Simulation summary

hydroxyl-covered anatase TiO<sub>2</sub>(001) with a terminal OH density of 4.7 × 10¹⁴ cm⁻², Ti atom (in Cl2HOTi; bonded to O and 2 Cl, and to 2 O of the surface) of the adsorbed product of the step O-TiCl3* + H2O → O-TiCl2(OH)* + HCl (earlier: TiCl4 binds at O-H and loses Cl as HCl), coverage 0.78 per nm² by r2SCAN ΔSCF on r2SCAN+rVV10 geometries (remark: its lab check passed, but had no case like this; the real surface's full reconstruction is left out; the product may have lower forms; less sure for a transition metal in a compound) => initial-state component of the Ti 2p3/2 binding energy shift with respect to the substrate line -0.38 eV